Q: What does HSE06//r2SCAN+rVV10 give for the removal of one surface atom as HfF4(g) on initially bare HfO2(-111) (monoclinic phase), 3.1 O/nm² exchanged, 2 F in for every O out (1.31 nm^2 surface supercell) (remark: not checked against measurements; an upper bound)?
A: The minimum removal energy over the sites sampled, any ligands coming from the surface is 5.45 eV.